First-principles data

According to HSE06, Mg$_{2}$CdZnTe$_{4}$ [Cm, #8] (-0.5% uniaxial strain parallel to [001]) has an average electron effective mass of 0.16 mₑ.
At the PBEsol level, Hg$_{2}$Zn$_{5}$S$_{7}$ [I$\bar{4}$m2, #119] shows an average electron effective mass of 0.13 mₑ.
At the vdW-DF-cx level, silver tetracyanoborate [P$\bar{4}$3m, #215] (at p = 3 GPa) shows an average electron effective mass of 2.82 mₑ.
At the rev-vdW-DF2 level, AuTlCl4 [C2/m] (remark: doubtful) shows an average electron effective mass of 1.08 mₑ.
According to MGGAC, AlN [F-43m] (+3% shear strain between [110] and [001]) (remark: doubtful) has an average electron effective mass of 0.38 mₑ.
According to HSE06, Nb2SbO7F [Cmmm] (+3% biaxial strain in the (001) plane, other dimensions held) has an average electron effective mass of 0.30 mₑ.
According to HSE06+D3, CH$_{6}$BF$_{4}$N$_{3}$ [R3m, #160] (at p = 2 GPa) has an average electron effective mass of 2.01 mₑ.
According to r²SCAN, scheelite-type lanthanum arsenate (with the lattice vectors of LaSbO$_{4}$) has an average electron effective mass of 0.67 mₑ.
According to r2SCAN+rVV10, La2SiBr2 [R-3m] has an average electron effective mass of 0.39 mₑ.
At the LDA level, Ce$_{2}$HfO$_{6}$ [P$\bar{3}$m1, #164] (-1% uniaxial strain parallel to [0001]) (remark: doubtful) shows an average electron effective mass of 3.86 mₑ.
At the LDA level, Cs$_{6}$RbKAu$_{4}$P$_{4}$ [Cm, #8] shows an average electron effective mass of 0.37 mₑ.
At the r²SCAN level, monoclinic gadolinia shows an average electron effective mass of 1.86 mₑ.
According to r²SCAN, Mg3Hg5S8 [R3m] has an average electron effective mass of 0.10 mₑ.
According to PBEsol, scheelite zirconium germanate (-1.5% biaxial strain in (001), no Poisson relaxation) has an average electron effective mass of 0.89 mₑ.
According to r2SCAN+rVV10, SnClI [Pnma, #62] has an average electron effective mass of 0.47 mₑ.
According to HSE06, MgZrIrIn [F$\bar{4}$3m, #216] has an average electron effective mass of 0.92 mₑ.
According to PBEsol, H$_{4}$Hg$_{2}$N$_{2}$BrCl [Pmm2, #25] (+2.4% biaxial strain in (001), no Poisson relaxation) has an average electron effective mass of 0.53 mₑ.
At the HSE06 level, CuGa$_{2}$PS$_{2}$ [I$\bar{4}$m2, #119] (+4.5% [001] uniaxial strain, lateral dimensions fixed) shows an average electron effective mass of 0.18 mₑ.
According to r²SCAN, Rb$_{2}$CuRhF$_{6}$ [Fm$\bar{3}$m, #225] has an average electron effective mass of 1.34 mₑ.
According to LDA, C$_{5}$H$_{3}$I$_{2}$N [Fmm2, #42] (at p = 2 GPa) has an average electron effective mass of 0.70 mₑ.
At the PBEsol level, KBi$_{2}$NbO$_{6}$ [R3, #146] (remark: doubtful: two programs disagree under PBEsol) shows an average electron effective mass of 1.73 mₑ.
At the PBEsol level, Zr2GeSiO8 [I-4] shows an average electron effective mass of 1.60 mₑ.
According to r²SCAN, SrLu2HfO6 [R-3] (-2% biaxial strain in the (0001) plane) has an average electron effective mass of 0.46 mₑ.
According to rVV10, C2H6Zn [P21/c] (at 1 GPa) has an average electron effective mass of 1.25 mₑ.